Hf2N (space group Pnnm), (010) surface, 5.4 Å film / r²SCAN+D3(BJ)+SOC (remark: doubtful: it includes the strain energy of another functional's geometry) / surface energy per unit area: 2.94 J/m²
Sc-Pt-Ni compound Sc3PtNi2 (space group P4/mmm), (101) face, slab thickness = 12.0 Å / BEEF-vdW (remark: doubtful: it includes the strain energy of another functional's geometry) / surface energy per unit area: 1.74 J/m²